{"formula": "melt-quenched amorphous Si–Sb–Te (19 at.% Si, 15 at.% Sb and 66 at.% Te)", "xc": "r2SCAN with HSE06's shift", "remark": "a learned potential made the glass", "refractive index at 1550 nm": 3.670}
{"formula": "melt-quenched amorphous Ge–As–Se (44 at.% Ge, 18 at.% As and 38 at.% Se)", "xc": "r2SCAN with HSE06's shift", "remark": "a learned potential made the glass", "refractive index at 1550 nm": 3.823}
{"formula": "melt-quenched amorphous As–Sb–Se (24 at.% As, 16 at.% Sb and 60 at.% Se)", "xc": "r2SCAN with HSE06's shift", "remark": "a learned potential made the glass", "refractive index at 1550 nm": 3.082}
{"formula": "melt-quenched amorphous Ge–Si–Se (21 at.% Ge, 25 at.% Si and 54 at.% Se)", "xc": "r2SCAN with HSE06's shift", "remark": "a learned potential made the glass", "refractive index at 1550 nm": 2.653}
{"formula": "melt-quenched amorphous Ge–As–Te (20 at.% Ge, 16 at.% As and 64 at.% Te)", "xc": "r2SCAN with HSE06's shift", "remark": "a learned potential made the glass", "refractive index at 1550 nm": 4.387}
{"formula": "melt-quenched amorphous Si–Te (48 at.% Si and 52 at.% Te)", "xc": "r2SCAN with HSE06's shift", "remark": "a learned potential made the glass", "refractive index at 1550 nm": 3.128}
{"formula": "amorphous Ga27Ge18Se55", "xc": "r2SCAN with HSE06's shift", "remark": "a learned potential made the glass", "refractive index at 1550 nm": 2.880}
{"formula": "melt-quenched amorphous Ga–Ge–Si–Se (28 at.% Ga, 8 at.% Ge, 20 at.% Si and 44 at.% Se)", "xc": "r2SCAN with HSE06's shift", "remark": "a learned potential made the glass", "refractive index at 1550 nm": 2.975}
{"formula": "melt-quenched amorphous Ge–Sb–Se–S (19 at.% Ge, 7 at.% Sb, 13 at.% Se and 61 at.% S)", "xc": "r2SCAN with HSE06's shift", "remark": "a learned potential made the glass", "refractive index at 1550 nm": 2.247}
{"formula": "melt-quenched amorphous Ge–As–Se (40 at.% Ge, 29 at.% As and 31 at.% Se)", "xc": "r2SCAN with HSE06's shift", "remark": "a learned potential made the glass", "refractive index at 1550 nm": 4.016}
{"formula": "amorphous Ge32Te52S16", "xc": "r2SCAN with HSE06's shift", "remark": "a learned potential made the glass", "refractive index at 1550 nm": 3.828}
{"formula": "melt-quenched amorphous Ge–Te–Se–S (33 at.% Ge, 21 at.% Te, 34 at.% Se and 12 at.% S)", "xc": "r2SCAN with HSE06's shift", "remark": "a learned potential made the glass", "refractive index at 1550 nm": 2.914}